First-principles data

monoclinic MgGeIn2Ga2O8 in Cm, monoclinic was studied in RPA@r²SCAN, where its enthalpy of formation equals -1.9 eV atom⁻¹.

Within HSE06, tetragonal HfZrInAl in P4mm, tetragonal is found to have an atomic volume of 20 A^3/atom.